Sc₅NbCo₆ in Immm was studied in r2SCAN meta-GGA (remark: metallic, and in good metals electrons carry most of the heat), where its bulk/shear modulus ratio equals 1.61, its longitudinal sound velocity equals 5.94 km/s, its transverse elastic wave velocity v_t equals 3.47 km/s, its mean acoustic wave velocity equals 3.84 km/s, its Debye temperature equals 461 K and its glass limit of κ_lat equals 1.2 W m⁻¹ K⁻¹.
Within r2SCAN meta-GGA, Ti2FeRu in P4/mmm (remark: metallic, and in good metals electrons carry most of the heat) is found to have a bulk/shear modulus ratio of 1.79, a longitudinal sound velocity of 6.47 km/s, a transverse elastic wave velocity v_t of 3.66 km/s, a mean acoustic wave velocity of 4.07 km/s, a Debye temperature of 506 K and a glass limit of κ_lat of 1.3 W m⁻¹ K⁻¹.
SrAg2Sb2 in P4/nmm was studied in r2SCAN+rVV10 (remark: metallic, and in good metals electrons carry most of the heat), where its bulk/shear modulus ratio equals 3.11, its longitudinal sound velocity equals 3.53 km/s, its transverse elastic wave velocity v_t equals 1.67 km/s, its mean acoustic wave velocity equals 1.88 km/s, its Debye temperature equals 190 K and its glass limit of κ_lat equals 0.44 W m⁻¹ K⁻¹.
Within r2SCAN meta-GGA, Y2Cu4ZnSi3 in P-4m2 (remark: metallic, and in good metals electrons carry most of the heat) is found to have a bulk/shear modulus ratio of 1.83, a longitudinal sound velocity of 5.82 km/s, a transverse elastic wave velocity v_t of 3.27 km/s, a mean acoustic wave velocity of 3.64 km/s, a Debye temperature of 433 K and a glass limit of κ_lat of 1.1 W m⁻¹ K⁻¹.
Within r2SCAN meta-GGA, copper(III) fluoride in Im3̄ is found to have a bulk/shear modulus ratio of 1.37, a longitudinal sound velocity of 5.35 km/s, a transverse elastic wave velocity v_t of 3.25 km/s, a mean acoustic wave velocity of 3.59 km/s, a Debye temperature of 472 K and a glass limit of κ_lat of 1.3 W m⁻¹ K⁻¹.
Within r2SCAN meta-GGA, CrRuZn2 in P4mm (remark: metallic, and in good metals electrons carry most of the heat) is found to have a bulk/shear modulus ratio of 2.06, a longitudinal sound velocity of 5.27 km/s, a transverse elastic wave velocity v_t of 2.86 km/s, a mean acoustic wave velocity of 3.20 km/s, a Debye temperature of 400 K and a glass limit of κ_lat of 1.1 W m⁻¹ K⁻¹.
Within r2SCAN meta-GGA, Mg2MnPd4Sb in R-3m (remark: metallic, and in good metals electrons carry most of the heat) is found to have a bulk/shear modulus ratio of 3.15, a longitudinal sound velocity of 4.52 km/s, a transverse elastic wave velocity v_t of 2.13 km/s, a mean acoustic wave velocity of 2.40 km/s, a Debye temperature of 283 K and a glass limit of κ_lat of 0.76 W m⁻¹ K⁻¹.
AgSbTe in C2/m was studied in r2SCAN+rVV10, where its bulk/shear modulus ratio equals 2.19, its longitudinal sound velocity equals 2.87 km/s, its transverse elastic wave velocity v_t equals 1.53 km/s, its mean acoustic wave velocity equals 1.71 km/s, its Debye temperature equals 168 K and its glass limit of κ_lat equals 0.36 W m⁻¹ K⁻¹.
Ta12P7 in P-6 was studied in r2SCAN meta-GGA (remark: metallic, and in good metals electrons carry most of the heat), where its bulk/shear modulus ratio equals 2.01, its longitudinal sound velocity equals 5.36 km/s, its transverse elastic wave velocity v_t equals 2.93 km/s, its mean acoustic wave velocity equals 3.27 km/s, its Debye temperature equals 390 K and its glass limit of κ_lat equals 1.0 W m⁻¹ K⁻¹.
Y6Sb2As3Te in C2/m was studied in r2SCAN+rVV10 (remark: metallic, and in good metals electrons carry most of the heat), where its bulk/shear modulus ratio equals 1.50, its longitudinal sound velocity equals 4.94 km/s, its transverse elastic wave velocity v_t equals 2.93 km/s, its mean acoustic wave velocity equals 3.25 km/s, its Debye temperature equals 323 K and its glass limit of κ_lat equals 0.67 W m⁻¹ K⁻¹.
Na2Cu(C5O5)2·6H2O in P-1 was studied in r2SCAN+rVV10, where its bulk/shear modulus ratio equals 2.52, its longitudinal sound velocity equals 4.76 km/s, its transverse elastic wave velocity v_t equals 2.43 km/s, its mean acoustic wave velocity equals 2.72 km/s, its Debye temperature equals 379 K and its glass limit of κ_lat equals 1.2 W m⁻¹ K⁻¹.
Within r2SCAN+rVV10, YAuBi₂ in P4/nmm (remark: metallic, and in good metals electrons carry most of the heat) is found to have a bulk/shear modulus ratio of 3.32, a longitudinal sound velocity of 2.99 km/s, a transverse elastic wave velocity v_t of 1.39 km/s, a mean acoustic wave velocity of 1.56 km/s, a Debye temperature of 158 K and a glass limit of κ_lat of 0.37 W m⁻¹ K⁻¹.
Within r2SCAN+rVV10, AgMn₂Te₄ in Fd3̄m (remark: metallic, and in good metals electrons carry most of the heat) is found to have a bulk/shear modulus ratio of 4.71, a longitudinal sound velocity of 3.27 km/s, a transverse elastic wave velocity v_t of 1.33 km/s, a mean acoustic wave velocity of 1.51 km/s, a Debye temperature of 149 K and a glass limit of κ_lat of 0.36 W m⁻¹ K⁻¹.
Ga₃Sn(BO₃)₄ in R32 was studied in r2SCAN meta-GGA, where its bulk/shear modulus ratio equals 2.40, its longitudinal sound velocity equals 7.77 km/s, its transverse elastic wave velocity v_t equals 4.02 km/s, its mean acoustic wave velocity equals 4.50 km/s, its Debye temperature equals 631 K and its glass limit of κ_lat equals 2.0 W m⁻¹ K⁻¹.
Within r2SCAN meta-GGA, Sr6GaN5 in P63/mcm is found to have a bulk/shear modulus ratio of 2.13, a longitudinal sound velocity of 4.95 km/s, a transverse elastic wave velocity v_t of 2.66 km/s, a mean acoustic wave velocity of 2.97 km/s, a Debye temperature of 321 K and a glass limit of κ_lat of 0.75 W m⁻¹ K⁻¹.
La₂MgN in R3m was studied in r2SCAN+rVV10 (remark: metallic, and in good metals electrons carry most of the heat), where its bulk/shear modulus ratio equals 2.02, its longitudinal sound velocity equals 3.82 km/s, its transverse elastic wave velocity v_t equals 2.09 km/s, its mean acoustic wave velocity equals 2.33 km/s, its Debye temperature equals 234 K and its glass limit of κ_lat equals 0.51 W m⁻¹ K⁻¹.
Within r2SCAN meta-GGA, SrAgZnGe2 in I-4m2 (remark: metallic, and in good metals electrons carry most of the heat) is found to have a bulk/shear modulus ratio of 1.71, a longitudinal sound velocity of 4.27 km/s, a transverse elastic wave velocity v_t of 2.44 km/s, a mean acoustic wave velocity of 2.71 km/s, a Debye temperature of 294 K and a glass limit of κ_lat of 0.67 W m⁻¹ K⁻¹.
SrIrAl₂ in Cmcm was studied in r2SCAN meta-GGA (remark: metallic, and in good metals electrons carry most of the heat), where its bulk/shear modulus ratio equals 1.69, its longitudinal sound velocity equals 4.35 km/s, its transverse elastic wave velocity v_t equals 2.50 km/s, its mean acoustic wave velocity equals 2.78 km/s, its Debye temperature equals 294 K and its glass limit of κ_lat equals 0.66 W m⁻¹ K⁻¹.
PdPtBi in C2/m was studied in r2SCAN meta-GGA (remark: metallic, and in good metals electrons carry most of the heat), where its bulk/shear modulus ratio equals 3.48, its longitudinal sound velocity equals 2.97 km/s, its transverse elastic wave velocity v_t equals 1.36 km/s, its mean acoustic wave velocity equals 1.53 km/s, its Debye temperature equals 167 K and its glass limit of κ_lat equals 0.42 W m⁻¹ K⁻¹.
Within r2SCAN meta-GGA, Zn₃InGaO₆ in R3m is found to have a bulk/shear modulus ratio of 3.08, a longitudinal sound velocity of 6.26 km/s, a transverse elastic wave velocity v_t of 2.98 km/s, a mean acoustic wave velocity of 3.35 km/s, a Debye temperature of 439 K and a glass limit of κ_lat of 1.3 W m⁻¹ K⁻¹.
Within r2SCAN meta-GGA, Ca₂PtScO₆ in P2₁/c is found to have a bulk/shear modulus ratio of 2.18, a longitudinal sound velocity of 6.84 km/s, a transverse elastic wave velocity v_t of 3.65 km/s, a mean acoustic wave velocity of 4.08 km/s, a Debye temperature of 532 K and a glass limit of κ_lat of 1.5 W m⁻¹ K⁻¹.
YMg11Cu in C2/m was studied in r2SCAN meta-GGA (remark: metallic, and in good metals electrons carry most of the heat), where its bulk/shear modulus ratio equals 1.39, its longitudinal sound velocity equals 6.03 km/s, its transverse elastic wave velocity v_t equals 3.65 km/s, its mean acoustic wave velocity equals 4.03 km/s, its Debye temperature equals 428 K and its glass limit of κ_lat equals 0.94 W m⁻¹ K⁻¹.
Within r2SCAN meta-GGA, La₂IrPd₃Ge₄ in P4̄m2 (remark: metallic, and in good metals electrons carry most of the heat) is found to have a bulk/shear modulus ratio of 3.61, a longitudinal sound velocity of 4.27 km/s, a transverse elastic wave velocity v_t of 1.92 km/s, a mean acoustic wave velocity of 2.16 km/s, a Debye temperature of 240 K and a glass limit of κ_lat of 0.63 W m⁻¹ K⁻¹.
Within r2SCAN meta-GGA, SrNiIO₆ in C2 is found to have a bulk/shear modulus ratio of 2.14, a longitudinal sound velocity of 5.73 km/s, a transverse elastic wave velocity v_t of 3.08 km/s, a mean acoustic wave velocity of 3.44 km/s, a Debye temperature of 431 K and a glass limit of κ_lat of 1.2 W m⁻¹ K⁻¹.